Q: What does ωB97M-V/SMD//B3LYP-D4 give for the first intermediate in the aqueous cleavage of the Si-N bond of Si(OPO(OH)2)(OH)2-NHSiH3 (a cluster model of nitride in phosphoric acid) by HF2⁻ (3 further explicit waters, etchant at 1 mol/L, associative path; at this point: adduct)?
A: The WBI of the Si–N bond to the leaving group is 0.76, the IAO net charge q(Si) of the central atom is 1.87 e, the q_IAO(leaving N) is -1.19 e and the Si–F Wiberg index for the newly created bond is 0.48.

Task: estimate the ωB97M-V/SMD//B3LYP-D4 result for the second intermediate in the aqueous cleavage of the Si-N bond of Si(NH2)3-N(SiH3)2 (a cluster model of silicon nitride) by water (3 further explicit waters, in pure water, associative path; at this point: adduct).
Answer: WBI of the Si–N bond to the leaving group 0.42, IAO net charge q(Si) of the central atom 1.72 e, q_IAO(leaving N) -1.13 e and Si–O Wiberg index for the newly created bond 0.68

Q: What does ωB97M-V/SMD//B3LYP-D4 give for the second transition state for cleavage of the Si-N bond in the silicon nitride cluster model Si(NHSiH₃)₃-NH₂ by aqueous HF₂⁻ (3 further explicit waters, etchant at 1 mol/L, associative path; at this point: Si-N breaks)?
A: The WBI of the Si–N bond to the leaving group is 0.13, the IAO net charge q(Si) of the central atom is 1.81 e and the q_IAO(leaving N) is -0.83 e.

Task: estimate the ωB97M-V/SMD//B3LYP-D4 result for the first Si-N cleavage intermediate (silicon nitride cluster model Si(NH₂)₂F-NHSiH₃, etching species H₂F₃⁻, aqueous) (3 further explicit waters, etchant at 1 mol/L, associative path; at this point: adduct).
Answer: WBI of the Si–N bond to the leaving group 0.79, IAO net charge q(Si) of the central atom 1.86 e and q_IAO(leaving N) -1.18 e

Q: What does ωB97M-V/SMD//B3LYP-D4 give for the fourth transition state in the aqueous cleavage of the Si-N bond of Si(NHSiH3)3-NH2 (a cluster model of silicon nitride) by HF with H3PO4 (3 further explicit waters, etchant at 1 mol/L, its parts already together, associative path; at this point: Si-O breaks)?
A: The WBI of the Si–N bond to the leaving group is 0.48, the IAO net charge q(Si) of the central atom is 1.75 e and the q_IAO(leaving N) is -0.74 e.

Task: estimate the ωB97M-V/SMD//B3LYP-D4 result for the second TS along the Si-N cleavage path for the reaction of HCl with the silicon nitride model cluster Si(NHSiH₃)₃-NH₂ (solvent: water) (3 further explicit waters, etchant at 1 mol/L, its parts already together, associative path; at this point: Si-N breaks).
Answer: WBI of the Si–N bond to the leaving group 0.12, IAO net charge q(Si) of the central atom 1.61 e and q_IAO(leaving N) -0.84 e

Q: What does ωB97M-V/SMD//B3LYP-D4 give for the fourth transition state in the aqueous cleavage of the Si-N bond of Si(NH2)F2-NHSiH3 (a cluster model of silicon nitride) by H3PO4 (3 further explicit waters, etchant at 1 mol/L, associative path; at this point: 2 H transfers)?
A: The WBI of the Si–N bond to the leaving group is 0.46, the IAO net charge q(Si) of the central atom is 1.88 e and the q_IAO(leaving N) is -0.92 e.

Task: estimate the ωB97M-V/SMD//B3LYP-D4 result for the silicon nitride cluster model Si(NH₂)₂(OH)-NHSiH₃ in the second intermediate state of its NH₃-facilitated Si–N hydrolysis in water (3 further explicit waters, etchant at 1 mol/L, associative path; at this point: adduct).
Answer: WBI of the Si–N bond to the leaving group 0.74, IAO net charge q(Si) of the central atom 1.76 e and q_IAO(leaving N) -1.18 e

Q: What does ωB97M-V/SMD//B3LYP-D4 give for the second reaction intermediate for Si–N bond cleavage by H₃PO₄ in the silicon nitride cluster model Si(NHSiH₃)₂(NH₂)-NHSiH₃ in aqueous solution (3 further explicit waters, etchant at 1 mol/L, associative path; at this point: adduct)?
A: The WBI of the Si–N bond to the leaving group is 0.43, the IAO net charge q(Si) of the central atom is 1.73 e, the q_IAO(leaving N) is -0.93 e and the Si–O Wiberg index for the newly created bond is 0.66.

Task: estimate the ωB97M-V/SMD//B3LYP-D4 result for the fourth transition state in the aqueous cleavage of the Si-N bond of Si(NH2)2(OH)-NHSiH3 (a cluster model of silicon nitride) by HF with acetic acid (3 further explicit waters, etchant at 1 mol/L, its parts already together, associative path; at this point: 2 H transfers).
Answer: WBI of the Si–N bond to the leaving group 0.59, IAO net charge q(Si) of the central atom 1.79 e and q_IAO(leaving N) -1.07 e

Task: estimate the ωB97M-V/SMD//B3LYP-D4 result for the first transition state in the aqueous cleavage of the Si-N bond of Si(OH)-NH at a corner of the cage Si4(NH)6, whose other corners bear H (a cluster model of silicon nitride) by OH⁻ (3 further explicit waters, etchant at 1 mol/L, associative path; at this point: Si-O forms and H transfer).
Answer: WBI of the Si–N bond to the leaving group 0.70, IAO net charge q(Si) of the central atom 1.74 e, q_IAO(leaving N) -1.17 e and Wiberg bond index of the forming Si–O bond 0.20